When NbZrCN (space group R3m) (in the VZrCN lattice) is calculated with r2SCAN, the lowest optical phonon frequency at Γ (imaginary shown as negative) is 193.2 1/cm.